Computed values

| formula | case | method | remark | SAM thickness (uncoated surface's top atom to molecules' top atom, H atoms excluded) [Å] |
|---|---|---|---|---|
| bare Mo(110) substrate | ordered monolayer of the thiol C6HF5S (R-SH → RS* + ½ H2, R = pentafluorophenyl), areal density 2.86 nm⁻², 1-molecule supercell | rev-vdW-DF2 | this kind of calculation missed its lab check; a packing with broken molecules is lower, so the layer may not last | 6.6 |
| bare Pd(111) substrate | ordered monolayer of the amine C10H6F17N (R-NH2 → RNH2*, R = 1H,1H,2H,2H-perfluorodecyl), areal density 2.54 nm⁻², 1-molecule supercell | rev-vdW-DF2 | this kind of calculation missed its lab check; r2SCAN+rVV10's magnetism here may be an artefact | 11.2 |
| uncovered (110) surface of TiO2 with the rutile structure | ordered monolayer of the sulfonic acid C12H26O3S (R-SO3H → RSO3* + H*, R = dodecyl, H* on a surface anion), areal density 5.23 nm⁻², 2-molecule supercell | rev-vdW-DF2 | this kind of calculation missed its lab check; sensitive to the slab's thickness; not every molecule is bonded to the surface; protons moved, so the layer isn't quite the equation's product | 16.5 |
| bare Al(111) substrate | ordered monolayer of the thiol C8H18S (R-SH → RS* + ½ H2, R = octyl), areal density 3.63 nm⁻², 1-molecule supercell | rev-vdW-DF2 | this kind of calculation missed its lab check | 8.9 |
| adsorbate-free RuAl(110) | ordered monolayer of the carboxylic acid C7HF5O2 (R-COOH → RCOO* + ½ H2, R = pentafluorophenyl), areal density 2.66 nm⁻², 1-molecule supercell | rev-vdW-DF2 | this kind of calculation missed its lab check; r2SCAN+rVV10's magnetism here may be an artefact | 8.4 |
| hydroxylated monoclinic HfO2(-111) with terminal and bridging OH densities of 2.3 and 2.3 nm⁻² respectively | ordered monolayer of the silanetriol C12H28O3Si (O-H* + R-Si(OH)3 → O-Si(OH)2R* + H2O, R = dodecyl), areal density 4.58 nm⁻², 2-molecule supercell | rev-vdW-DF2 | this kind of calculation missed its lab check; the silanes aren't cross-linked | 13.5 |
| hydroxylated α-Al2O3(1-102) with 4.1 terminal and 4.1 bridging OH per nm² | ordered monolayer of the silanetriol C8H20O3Si (O-H* + R-Si(OH)3 → O-Si(OH)2R* + H2O, R = octyl), areal density 4.11 nm⁻², 1-molecule supercell | rev-vdW-DF2 | this kind of calculation missed its lab check; the silanes aren't cross-linked; protons moved, so the layer isn't quite the equation's product | 8.9 |
| H-terminated diamond(111), with one H on each top C atom | ordered monolayer of the alkene C12H7F17 (C-H* + R-CH=CH2 → C-CH2CH2R*, R = 1H,1H,2H,2H-perfluorodecyl), areal density 2.61 nm⁻², 1-molecule supercell | rev-vdW-DF2 | this kind of calculation missed its lab check | 13.3 |
| bare Ir(111) | ordered monolayer of the thiol C6H6S (R-SH → RS* + ½ H2, R = phenyl), 5.24 molecules per nm², 2 per cell | rev-vdW-DF2 | this kind of calculation missed its lab check | 6.1 |
| bare Re(0001) substrate | ordered monolayer of the carboxylic acid C19H38O2 (R-COOH → RCOO* + ½ H2, R = octadecyl), areal density 5.08 nm⁻², 1-molecule supercell | rev-vdW-DF2 | this kind of calculation missed its lab check | 22.5 |
| bare WC(0001), ending in W | ordered monolayer of the thiol C8H18S (R-SH → RS* + ½ H2, R = octyl), areal density 4.55 nm⁻², 1-molecule supercell | rev-vdW-DF2 | this kind of calculation missed its lab check | 9.9 |
| bare Ru(0001) substrate | ordered monolayer of the carboxylic acid C8H8O2 (R-COOH → RCOO* + ½ H2, R = benzyl), areal density 4.54 nm⁻², 2-molecule supercell | rev-vdW-DF2 | this kind of calculation missed its lab check | 7.1 |
| uncovered (110) surface of GeO2 with the rutile structure | ordered monolayer of the alcohol C18H38O (R-OH → RO* + H*, R = octadecyl, H* on a surface anion), areal density 4.2 nm⁻², 3-molecule supercell | rev-vdW-DF2 | this kind of calculation missed its lab check; sensitive to the slab's thickness; protons moved, so the layer isn't quite the equation's product | 17.7 |
| bare Ag(111) substrate | ordered monolayer of the alcohol C8H18O (R-OH → RO* + ½ H2, R = octyl), areal density 5.56 nm⁻², 2-molecule supercell | rev-vdW-DF2 | this kind of calculation missed its lab check | 10.4 |
| bare Ni(111) substrate | ordered monolayer of the amine C12H27N (R-NH2 → RNH2*, R = dodecyl), areal density 4.81 nm⁻², 1-molecule supercell | rev-vdW-DF2 | this kind of calculation missed its lab check | 15.4 |